monoclinic NaLiV₂Se₃S [No. 12] by r²SCAN+D3(BJ) => electron band mass 0.90 m_e
triclinic C₆H₁₈N₈O₆S₂ [No. 2] by r²SCAN+D3(BJ) (remark: doubtful: the cell isn't fully relaxed) => electron band mass 2.10 m_e
orthorhombic WGeO₄ [No. 52], +1% biaxial strain parallel to (001) by PBEsol => electron band mass 1.88 m_e
tetragonal Ga₃Al₂As₅ [No. 119], -1.5% axial strain in the [100] direction by TPSS => electron band mass 0.07 m_e
O3-NaCoO₂, +1% axial strain in the [11̄00] direction by GLLB-SC (remark: doubtful) => electron band mass 1.43 m_e
trigonal Pb₂SnSSe₂ [No. 164] by r2SCAN (remark: doubtful: the gap is so narrow that the bands may be inverted) => electron band mass 0.12 m_e
monoclinic KRb₅Ag₂Br₄ [No. 12], under uniaxial strain of -2.25% in the [100] direction, other dimensions fixed by r2SCAN => electron band mass 0.69 m_e
trigonal FrKNaSb [No. 164] by LAK => electron band mass 0.14 m_e
MoH3F3 [R3m], at 12 GPa by rev-vdW-DF2 => electron band mass 2.45 m_e
monoclinic Mg₃Bi₂S₂Cl₈ [No. 12] by rev-vdW-DF2+U => electron band mass 0.91 m_e
NiTe2O6F2 [P-3] by r²SCAN+rVV10 => electron band mass 0.54 m_e
monoclinic C₅H₄Br₂OS₂ [No. 15], under 1 GPa by r²SCAN+D3(BJ) (remark: doubtful: the result may have an error that comes from the set-up or the analysis) => electron band mass 1.47 m_e